Crystal & Space group & Theory & net spin moment [μB/atom] \\
\hline
CrLi$_5$Br$_2$Cl$_6$ & Cmmm & r2SCAN+U & 0.21 \\